{"compound": "Sr₆Bi₂Se₃", "space_group": "C2/m", "method": "DFT-r2SCAN", "shear modulus [GPa]": 17, "modulus of elasticity [GPa]": 41}
{"compound": "Bi₂(SeO₄)₃", "space_group": "R-3", "method": "DFT-r2SCAN", "shear modulus [GPa]": 8, "modulus of elasticity [GPa]": 21}
{"compound": "CsSc₆Te₈", "space_group": "Pmma", "method": "DFT-r2SCAN", "shear modulus [GPa]": 16, "modulus of elasticity [GPa]": 42}
{"compound": "Ga₂Si₃O₉", "space_group": "P-1", "method": "DFT-r2SCAN", "shear modulus [GPa]": 140, "modulus of elasticity [GPa]": 355}
{"compound": "SiC", "space_group": "Pnnm", "method": "DFT-r2SCAN", "shear modulus [GPa]": 188, "modulus of elasticity [GPa]": 439, "experiment": "SiC (α, P63mc): shear modulus = 191 GPa (ceramic, extrapolated to zero porosity), Young's modulus = 400 GPa (ceramic, sintered)"}
{"compound": "LaPd₆Sn", "space_group": "Fm-3m", "method": "DFT (LDA)", "shear modulus [GPa]": 60, "modulus of elasticity [GPa]": 160}
{"compound": "ordered Rb₀.₅K₀.₅UO₃", "space_group": "Fm-3m", "method": "DFT-r2SCAN", "shear modulus [GPa]": 74, "modulus of elasticity [GPa]": 189}
{"compound": "CaRuGe", "space_group": "P4/nmm", "method": "DFT-r2SCAN", "shear modulus [GPa]": 43, "modulus of elasticity [GPa]": 106}
{"compound": "Ta₂AuB", "space_group": "Cmcm", "method": "DFT-r2SCAN", "shear modulus [GPa]": 96, "modulus of elasticity [GPa]": 256}
{"compound": "CoMnV₅N₇", "space_group": "P3m1", "method": "DFT-r2SCAN", "shear modulus [GPa]": 208, "modulus of elasticity [GPa]": 510}
{"compound": "BeGa₄P₄Se", "space_group": "Pmn2₁", "method": "DFT-r2SCAN", "shear modulus [GPa]": 56, "modulus of elasticity [GPa]": 138}
{"compound": "K₅Ba₃Bi₄Zr₄O₂₄", "space_group": "P-43m", "method": "DFT-r2SCAN", "shear modulus [GPa]": 89, "modulus of elasticity [GPa]": 221}
{"compound": "La₁₀Mg₅Ga₂Ge₃O₂₉", "space_group": "P1", "method": "r2SCAN+U", "shear modulus [GPa]": 86, "modulus of elasticity [GPa]": 217}
{"compound": "SrCaScTaO₆", "space_group": "Pc", "method": "DFT-r2SCAN", "shear modulus [GPa]": 94, "modulus of elasticity [GPa]": 236}
{"compound": "Ni₄Al₃Ge", "space_group": "Im-3m", "method": "DFT-r2SCAN", "shear modulus [GPa]": 68, "modulus of elasticity [GPa]": 181}
{"compound": "LiMgRhSn", "space_group": "F-43m", "method": "DFT-r2SCAN", "shear modulus [GPa]": 48, "modulus of elasticity [GPa]": 124}
{"compound": "CeThN2", "space_group": "R-3m", "method": "DFT-r2SCAN", "shear modulus [GPa]": 85, "modulus of elasticity [GPa]": 213}
{"compound": "ZrNi₃Zn₉", "space_group": "C2/m", "method": "DFT-r2SCAN", "shear modulus [GPa]": 65, "modulus of elasticity [GPa]": 166}
{"compound": "Gd₆O(CO₃)₆(OH)₄", "space_group": "P3", "method": "DFT-r2SCAN", "shear modulus [GPa]": 48, "modulus of elasticity [GPa]": 125}
{"compound": "ordered Mg₀.₇₅Zn₀.₂₅In₂S₄", "space_group": "P2/m", "method": "DFT-r2SCAN", "shear modulus [GPa]": 29, "modulus of elasticity [GPa]": 76}
{"compound": "YbSc2ZrS6", "space_group": "C2/m", "method": "r2SCAN+rVV10", "shear modulus [GPa]": 40, "modulus of elasticity [GPa]": 96}
{"compound": "Be₃GePN₅", "space_group": "Pna2₁", "method": "DFT-r2SCAN", "shear modulus [GPa]": 175, "modulus of elasticity [GPa]": 415}
{"compound": "Hf₂Zr₄Ru₅Pd₂Ag₂", "space_group": "I4/mmm", "method": "DFT-r2SCAN", "shear modulus [GPa]": 75, "modulus of elasticity [GPa]": 196}
{"compound": "Y₆ZrTe₇", "space_group": "R-3", "method": "r2SCAN+rVV10", "shear modulus [GPa]": 25, "modulus of elasticity [GPa]": 68}